cubic TbAs(100) on monoclinic V₂Se₉(110) by r²SCAN+rVV10 with HSE06 band edges (remark: this method failed a lab check: a barrier's change between two metals on one substrate; 4f levels left out) => n-type Schottky barrier height 0.97 eV, p-type Schottky barrier height 0.56 eV